When a t-HfO$_{2}$ (112) slab in vacuum (P42/nmc, 8 cation layers) (indexed on a 3.6 × 3.6 × 5.2 Å cell, with 3 HF taken up on each face per 36 Å² cell) is calculated with one-shot HSE06 on r2SCAN+rVV10 orbitals and geometries (remark: not checked against measurements; it may have no barrier to the lower form; sensitive to the arrangement of H; only metastable; the k-mesh can miss a band edge), the mean electron affinity χ of the two faces, referenced to the bulk conduction band minimum is 2.29 eV.
When a substrate-free ZrO$_{2}$ film 5 cation layers thick, cut parallel to the (-111) plane of the monoclinic P21/c crystal (with 1 H2O taken up on each face per 44 Å² cell) is calculated with one-shot HSE06 on r2SCAN+rVV10 orbitals and geometries (remark: not checked against measurements; sensitive to the arrangement of H; the k-mesh can miss a band edge), the mean electron affinity χ of the two faces, referenced to the bulk conduction band minimum is 1.91 eV.
We ran r2SCAN+rVV10 on a free-standing (001) film of 6 cation layers cut from monoclinic (P21/c) Hf0.5Zr0.5O2 (Hf and Zr in alternate planes, with 1 H2O taken up on each face per 27 Å² cell) (remark: not checked against measurements; sensitive to the arrangement of H; the k-mesh can miss a band edge) and found that its electron affinity (EA) from the bulk conduction band minimum, higher-vacuum-level face is 2.81 eV and its E$_{vac}$ − E$_{CBM}$(bulk) at the face with the lower vacuum level is 2.71 eV.